Simulation summary

r²SCAN+U run on CdZn2V6O12 (C2/c) finished: net magnetic moment = 0.00 μB/atom
DFT-HSE06 run on AgBK₂Se₄ (No. 2) finished: calculated band gap = 2.16 eV
DFT-r2SCAN run on Ba₂I₁₂Sr₅ (No. 164) finished: volume = 50.7 Å³/atom
r²SCAN+rVV10 run on H₃O₅V₂ (No. 8) finished: volume = 8.5 Å³/atom
r²SCAN+D4 run on GeSSe (No. 6), gap: HSE06, wavelength: 589, thickness: 500 finished: calculated Kane energy of the transition across the least direct gap = 0.18 eV
r²SCAN+U run on Br₃Mo (No. 193) finished: net magnetic moment = 0.00 μB/atom
DFT-r2SCAN run on BrNbSe (No. 12) finished: volume = 25.1 Å³/atom
r²SCAN+rVV10 run on Bi₂F₆IRb (No. 5) finished: density = 6.59 g/cm³, energy above competing phases = 30 meV/atom, cohesive energy = 3.73 eV/atom
r²SCAN+U run on CrCs₂F₅ (No. 123) finished: calculated band gap = 3.22 eV
optB86b-vdW run on Br₈CdSnTh (No. 82) finished: volume = 32.2 Å³/atom
DFT-HSE06 run on Ge₂Li₆O₇ (No. 15) finished: calculated band gap = 3.83 eV
DFT-r2SCAN run on BeNTi₂Zr (No. 63) finished: shear modulus = 96 GPa, Young's modulus = 237 GPa
HSEsol run on Cs2SbBr6 (Fm-3m) finished: volume = 35.0 Å³/atom
DFT-r2SCAN run on antiperovskite AgMn₃N finished: lead of parallel spins over the best other order = 12 meV per magnetic atom
DFT-r2SCAN run on CoS (No. 216) finished: formation energy = -0.51 eV/atom; vs expt.: CoS (α): formation enthalpy -19.8 kcal/mol (298 K)
r²SCAN+U run on CrO₅SiV (No. 15) finished: largest atomic moment = 2.41 μB, magnetisation = 0.00 T, lead of parallel spins over the best other order = -107 meV per magnetic atom
r²SCAN+rVV10 run on Nd(OH)3 (P63/m) finished: formation energy = -2.12 eV/atom; vs expt.: formation enthalpy -1403.6 kJ/mol
r²SCAN+rVV10 run on fluorite-type Cl₂Eu finished: largest atomic moment = 6.90 μB, magnetisation = 1.00 T, lead of parallel spins over the best other order = 2 meV per magnetic atom
DFT-HSE06 run on Ra2BaTeO6 (Fm-3m) finished: calculated band gap = 5.02 eV
DFT-PBE run on KFeF4 (Cmcm) finished: largest atomic moment = 3.79 μB, magnetisation = 0.00 T, lead of parallel spins over the best other order = -176 meV per magnetic atom
DFT-r2SCAN run on Mn₃Zn₂ (No. 63) finished: volume = 14.3 Å³/atom
r²SCAN+rVV10 run on BaCa4Sb4 (Cmce) finished: net magnetic moment = 0.00 μB/atom
r²SCAN+U run on Cs2CrTiCl6 (P21/c) (remark: the magnetic order is undecided) finished: net magnetic moment = 0.20 μB/atom
optB86b-vdW run on 1T-RhTe₂ finished: formation energy = -0.37 eV/atom
DFT-r2SCAN run on Fe₂Ge₂LiSc (No. 31) finished: largest atomic moment = 2.73 μB, magnetisation = 0.00 T, size of the spin polarisation at Fermi level = 0.0 %, lead of parallel spins over the best other order = -76 meV per magnetic atom
HSEsol run on LiMg₃NaTe₄ (No. 215) finished: volume = 31.8 Å³/atom
r²SCAN+D4 run on Cl₉P (No. 44) finished: net magnetic moment = 0.00 μB/atom
DFT-r2SCAN run on Be₂Co₃Si (No. 71) finished: volume = 9.1 Å³/atom
r²SCAN+U run on RbLaV2O6 (P4/mmm) finished: largest atomic moment = 0.70 μB, magnetisation = 0.00 T, lead of parallel spins over the best other order = -24 meV per magnetic atom
DFT-r2SCAN run on Cu₃GdMg₂ (No. 123) finished: shear modulus = 31 GPa, Young's modulus = 81 GPa
DFT-PBE run on CrLiS₂ (No. 166) finished: density = 3.24 g/cm³, cohesive energy = 3.97 eV/atom; vs expt.: CrLiS2 (ordered NiAs type, P-3m1): density 3.26 g/cm³ (X-ray density, X-ray diffraction)
DFT-r2SCAN run on As₃Na₂RbZn₃ (No. 193) finished: net magnetic moment = 0.00 μB/atom